{"formula": "Fr2Rb3KH6", "sg": "Cm, monoclinic", "xc": "r2SCAN", "mean distance from K to its 6 nearest neighbours [Å]": 2.940, "mean distance from Rb to its 6 nearest neighbours [Å]": 3.016}
{"formula": "Cs2KCo3Se6", "sg": "C2/m, monoclinic", "xc": "HSE06", "mean distance from K to its 6 nearest neighbours [Å]": 3.393, "mean distance from Cs to its 6 nearest neighbours [Å]": 3.428}
{"formula": "ordered K0.5Li0.5F", "sg": "C2/m, monoclinic", "xc": "HSE06", "mean distance from K to its 6 nearest neighbours [Å]": 2.671, "mean distance from Li to its 6 nearest neighbours [Å]": 2.148}
{"formula": "Cs2KAu3Br6", "sg": "C2/m, monoclinic", "xc": "PBEsol", "mean distance from K to its 6 nearest neighbours [Å]": 3.318, "mean distance from Cs to its 6 nearest neighbours [Å]": 3.615}
{"formula": "K2LaYTe4", "sg": "P2/m, monoclinic", "xc": "r2SCAN", "mean distance from K to its 6 nearest neighbours [Å]": 3.542}
{"formula": "KBiO2", "sg": "C2/c, monoclinic", "xc": "r2SCAN", "mean distance from K to its 6 nearest neighbours [Å]": 2.807}
{"formula": "Fr2RbK3H6", "sg": "Cm, monoclinic", "xc": "r2SCAN", "mean distance from K to its 6 nearest neighbours [Å]": 2.906, "mean distance from Rb to its 6 nearest neighbours [Å]": 2.982}